Simulation summary

When Mn2Co6C (Fm-3m) is calculated with r2SCAN meta-GGA, the nearest neighbours (Co–C) is 1.87 Å and the nearest neighbours (Mn–Co) is 2.57 Å.